Computed values

Crystal & Space group & Case & Functional & Remark & Result \\
\hline
OH-functionalized 4H-SiC(0001) with one group per top-layer Si atom & - & band of the bend of OH bonded to Mo and Si (the lower in wavenumber of 2 such; one mode per cell) at the reacting site after the step O-H* + MoO2Cl2 → O-MoO2Cl* + HCl, 1.0 nm² per periodic cell & r2SCAN+rVV10 & an idealized termination; the product may have lower forms & harmonic wavenumber 1035 cm-1; harmonic wavenumber with D in place of H 763 cm-1 \\
2H-WS2 & - & C substitutional on S paired with a C substitutional on S, 2H polytype, at the measured lattice, charge -2, D3h symmetry, local vibrational mode: the highest of 5, shared by the defect's C and C, 2-fold degenerate & PBEsol & - & harmonic wavenumber 712 cm-1 \\
clean 2×1-reconstructed Ge(001) surface & - & gain peak (mostly the antisymmetric C-H stretch of CH3 bonded to Si) in the infrared difference spectrum (after less before, reacting groups only, field normal to the surface, 20 cm-1 line width) of the step SiH3CH3(g) → SiH2CH3* + H* (at the two atoms of one dimer (bare Ge and bare Ge)), 2.6 nm² per periodic cell & r2SCAN+rVV10 & the product may have lower forms & harmonic wavenumber 3094 cm-1 \\
beta-Ga2O3 & C2/m & Li on Ga's site next to N on O's site, charge +2, at a 3-fold site of O and a 4-fold site of Ga, C1 symmetry, local vibrational mode: the 2nd highest of 3, an asymmetric O-N-O stretch & PBEsol at r2SCAN's lattice & its lab check passed, but had no case like this & harmonic wavenumber (80-site cell, one k-point) 990 cm-1 \\